r2SCAN gives La<sub>3</sub>Ni<sub>2</sub>Ru<sub>2</sub>P<sub>4</sub> (space group P-3m1) a volume of 18.9 Å³ per atom.
r2SCAN gives Ta2Nb3Ru3 (space group R3m) an electrons per atom (filled shells, Ta 5d) of 3.7, a band centre from the Fermi level (filled shells, Ta 5d) of -3.15 eV, an electrons per atom (filled shells, Nb 4d) of 4.2, a band centre from the Fermi level (filled shells, Nb 4d) of -2.83 eV, an electrons per atom (filled shells, Ru 4d) of 7.2 and a band centre from the Fermi level (filled shells, Ru 4d) of -3.45 eV.
r2SCAN gives La<sub>2</sub>IrS<sub>5</sub> (space group Pbam) a states at the Fermi level of 0.41 per eV per atom.
r²SCAN+rVV10 gives cesium cerium bismuth selenide (Cs3CeBi2Se6) (space group C2/m) a magnetic moment of 0.08 μB per atom.